First-principles data

r2SCAN run on monoclinic HfO2 (P21/c), Ti on Hf's site next to interstitial O, in its lowest form at each charge (remark: not checked against measurements) finished: P_min (q = 0), lowest principal value of the elastic dipole tensor Pij (P > 0 for expansion) = -7.6 eV, intermediate principal elastic dipole component, charge 0 (sign convention: positive = expansive) = -3.4 eV, largest principal value of the elastic dipole tensor in charge state 0 (positive for lattice expansion) = -0.6 eV
rev-vdW-DF2 run on surface-bound SiCl3 on silicon-terminated Mo5Si3(110) (remark: this method missed its lab check; some starts fell apart, so it may be short-lived) finished: ΔE_form with HCl, SiH4 and H2 gases as the energy reference = -3.56 eV
LAK on r²SCAN geometries run on amorphous InGaZnO4 (cooled at 3 K/ps), Zn atom (bonded to 4 O; 3.40 Å from the defect) at interstitial H (charge -1; as H on metal; nearest metals Zn at 1.7 Å, Ga at 1.8 Å, Ga at 3.0 Å, Zn at 3.3 Å and Ga at 3.3 Å) (remark: such values missed their lab check; a learned potential made the glass; usually not the lowest form at this charge; includes a lasting rearrangement of the glass) finished: ⁶⁷Zn C_Q = 34.5 MHz
transition-state theory on optB88-vdW//r²SCAN+rVV10 run on AlN(0001), with NH2 on three in four of the top Al atoms and NH3 on the rest, reaction Mo(C6H6)2 → Mo(C6H6)* + C6H6, 1.00 nm² cell, gas at 10 Pa (remark: r2SCAN+rVV10 missed its lab check on sticking probabilities; a lower path may exist; a structure isn't fully relaxed; an upper limit; from a constrained structure, not a true saddle; the polar slab has an unscreened field; with estimated vibrations) finished: log10 of the reactive uptake coefficient at 250 °C = -15.9
r²SCAN ΔSCF on HSE06 geometries run on a-HfO2/a-InGaZnO4 stack, O atom (bonded to 3 Ga at 1.87 to 1.92 Å; 3.0 Å from the defect's centre; 4.6 Å into the amorphous InGaZnO4 from the interface) at an O vacancy (charge +2; 6.5 Å into the amorphous InGaZnO4 from the interface) in a stack (remark: atoms' shifts narrowly missed their lab check; one small model of the interface) finished: oxygen 1s binding energy minus its average over the interior of the amorphous InGaZnO4 lacking the defect = 1.32 eV
HSE06-D3(BJ)//r²SCAN+rVV10 run on amorphous SiO2 with 4.1 OH per nm², reaction [C4H12NSi]* + Ru(chd)(CO)3 → [C4H12NSi]Ru(chd)(CO)2* + CO (Ru(chd)(CO)3 = tricarbonyl(1,3-cyclohexadiene)ruthenium) at a full inhibitor layer of bis(dimethylamino)dimethylsilane (bound by SiMe2(NMe2)2 + H* → SiC4H12N* + C2H7N; 2.1 per nm²), 1.45 nm² cell (remark: not checked against measurements; one patch of a glass that a learned potential made; the slab has a lower form) finished: energy change of reaction from isolated reactants to adsorbed products = 0.73 eV
r²SCAN-D4//ωB97X-D3(BJ) run on gas-phase dissociative ionization e⁻ + TaCpCl4 → TaCpCl3 + Cl⁺ + 2 e⁻ (remark: not checked against measurements) finished: thermochemical threshold Eth(0 K) = 16.42 eV
r2SCAN run on aluminum phosphide (F-43m), three-layer twin on (111), for the two interfaces together (remark: not checked against measurements) finished: fault energy per unit area = 18.7 mJ/m², unrelaxed fault energy = 19.5 mJ/m²
scalar-relativistic r²SCAN run on an isolated pair of neutral Ni and Xe atoms, lowest electronic state found, positive if the Xe end is positive finished: dipole moment at a separation of 0.3 Å = -0.85 D, dipole moment at a separation of 0.35 Å = 0.44 D, dipole moment at a separation of 0.4 Å = -0.92 D, dipole moment at a separation of 0.45 Å = -0.18 D, dipole moment at a separation of 0.5 Å = -0.40 D, dipole moment at a separation of 0.6 Å = -0.91 D
one-shot HSE06 on r²SCAN+rVV10 orbitals and geometries run on substrate-free ultrathin film of anatase-type TiO2 (parent space group I41/amd, (112) orientation, 6 cation layers), 1 O adsorbed as peroxide per 29 Å² cell on each surface (remark: not checked against measurements; the k-mesh can miss a band edge) finished: ionisation energy (mean of both faces) = 8.82 eV
HSE06-D3(BJ)//r²SCAN+rVV10 run on Si(100)-(2×1), with one OH and one H on each dimer, and every OH on the same side of the row, MoO2Cl2 adsorbed, 1.18 nm² cell (remark: not checked against measurements) finished: molecular ΔE_ads (negative for binding) = -1.05 eV
ωB97M-V//ωB97X-D3(BJ) run on gas-phase silyl group transfer between Ir(CH2CHCH2)(CO)3 and Si2H6 producing Ir(SiH3)(CO)3 and SiH3CH2CHCH2 (remark: not checked against measurements; DFT didn't confirm the whole path; part of the path wasn't followed, so the barrier may be higher) finished: enthalpy of the singlet transition state for step 2 of 2 relative to the separated reactants at 298 K = 56.2 kJ/mol
harmonic transition-state theory on r²SCAN+rVV10//rev-vdW-DF2 run on reaction NbHCp2* → NbCp2* + H* on Si-terminated NbSi2(10-12) (remark: the same calculation in rev-vdW-DF2 missed its lab check on barriers; the surface itself rearranges; the barrier may be far too high, as the path may not begin at the reactant's lowest pose) finished: log10(kf/s⁻¹) at 200 °C = 4.3, log10(kf/s⁻¹) at 300 °C = 5.9, log10(kf/s⁻¹) at 400 °C = 7.0, log₁₀(k_−1/s⁻¹), reverse step, per site with θ = 1 for each reacting adsorbate, T = 300 °C = 3.3
LAK ΔSCF on r²SCAN geometries run on a-In–Ga–Zn–O with cation ratio In:Ga:Zn = 1:3:6, In atom (with a share of the trapped electrons; neighbours O at 2.09, 2.18, 2.32, 2.57 and 2.61 Å; nearest metal Zn at 2.78 Å; 1.91 Å from the defect) at an O vacancy (charge 0; the missing O was bonded to 1 In and 2 Zn; nearest metals Zn at 1.6 Å, Zn at 1.7 Å, In at 1.9 Å, Zn at 3.0 Å and Zn at 3.0 Å) (remark: not checked against measurements; a learned potential made the glass) finished: In 3d XPS binding energy shift vs. the mean over In atoms in the defect-free film = -0.09 eV
HSE06 run on wurtzite GaN in which Be replaces 4.17% of the cations and O replaces 4.17% of the anions, zero external stress, random alloy modelled by one Ga46Be2N46O2 SQS (remark: not checked against measurements) finished: square of the thickness-mode electromechanical coupling factor kt = 1.9 %
rev-vdW-DF2 run on single phosphorus atom substituted into the iridium lattice 3.8 Å beneath the (100) face (remark: the real surface reconstructs, unlike this one) finished: P z-coordinate relative to the top atoms of the clean slab (positive towards vacuum) = -4.09 angstrom, P displacement from the ideal lattice site = 0.32 angstrom, d_min(P–Ir) = 2.50 angstrom, Bader net atomic charge Q(P) = 0.16 e, greatest distance moved by a host atom = 0.03 angstrom
B2GP-PLYP-D3(BJ)//ωB97X-D3(BJ) run on gas-phase electron-impact dissociative ionization PH2(SiH3) + e⁻ → SiH3⁺ + PH2 + 2e⁻ (remark: not checked against measurements) finished: thermochemical threshold Eth(0 K) = 10.97 eV
r²SCAN+rVV10 run on a free-standing (112) film of 8 cation layers cut from tetragonal (P42/nmc) Hf0.5Zr0.5O2, indexed on a 3.6 × 3.6 × 5.2 Å cell, Hf and Zr in alternate planes, with 1 × (3 O replaced by 2 N) on each face per 37 Å² cell (remark: not checked against measurements; it may have no barrier to the lower form; only metastable) finished: relative change in interlayer spacing from the bulk value for cation layers 7 and 8 (layer 1 at the face with the higher vacuum level) = -21.4 %
r²SCAN+rVV10 run on SrSnO3 (perovskite), (001) epilayer with -2% biaxial strain, sp. gr. P21/m, pseudocubic a ≤ b (remark: not checked against measurements) finished: lattice parameter along the a axis = 3.957 angstrom, b-axis lattice constant = 3.957 angstrom, lattice parameter c = 4.114 angstrom, V_cell/Z = 64.41 Å³, avg. ∠M–X–M (X = anion linking MX₆ octahedra) = 158.1 degrees, largest cell-angle deviation Δθ_max from 90° = 0.2 degrees
ωB97M-V//ωB97X-D3(BJ) run on dissociative (e,2e) reaction of gas-phase CHBrI2 leading to neutral CHI2 and the Br⁺ ion finished: thermochemical threshold Eth(0 K) = 14.16 eV
r²SCAN+rVV10//rev-vdW-DF2 run on CH3C(NH)NH2 on the mixed aluminum/cobalt-terminated CoAl (110) surface (remark: the same calculation in rev-vdW-DF2 missed its lab check on binding energies; the slab's lower magnetic state isn't used) finished: ΔG_ads (harmonic approximation, 200 °C, 10 Pa) = -0.64 eV, ΔG_ads (harmonic approximation, 300 °C, 10 Pa) = -0.33 eV, ΔG_ads (harmonic approximation, 400 °C, 10 Pa) = -0.03 eV
LAK + Boltzmann transport with a constant mean free path run on YZnGa (P6_3/mmc), at the r2SCAN equilibrium geometry (remark: the same calculation in r2SCAN missed its lab check) finished: nH(295 K) from the magnitude of the mean Hall coefficient = 24.3 ×10²² cm⁻³, μ_Hall/ℓ (T = 295 K, MFP ℓ in nm) = 0.126 cm²/Vs
r2SCAN run on amorphous In-Ga-Zn oxide (In:Ga:Zn = 5:1:6), O atom (bonded to 2 In and 2 Zn; 2.76 Å from the defect) at an O vacancy holding two H (charge +2; as one H on metal and a hydroxyl; the missing O was bonded to 1 In, 1 Ga and 1 Zn; nearest metals Zn at 1.7 Å, Ga at 2.0 Å, In at 2.8 Å, Zn at 3.3 Å and Zn at 3.3 Å) (remark: not checked against measurements; a learned potential made the glass; without the cell's charged background, about 0.2 eV higher per unit of positive charge; with the core hole its sign may differ) finished: O 1s binding energy shift without final-state effects, relative to the O average in the defect-free film = 0.30 eV, defect-induced initial-state shift in the O 1s binding energy of the same atom = 0.06 eV
r²SCAN+rVV10 run on clean Cu(111), reaction HfCp(NMe2)3 → C11H22HfN3* + H* (by C-H scission; HfCp(NMe2)3 = (cyclopentadienyl)tris(dimethylamido)hafnium) at a full inhibitor layer of acetic acid (bound by AcOH → C2H3O2* + ½ H2; 6.7 per nm²), less one molecule per cell,, 1.48 nm² periodic slab model (remark: an unconfirmed saddle) finished: C–H distance between the reacting atoms in the transition state = 1.85 angstrom, H–Cu distance between the reacting atoms in the transition state = 1.88 angstrom, C–Cu distance between the reacting atoms in the transition state = 3.16 angstrom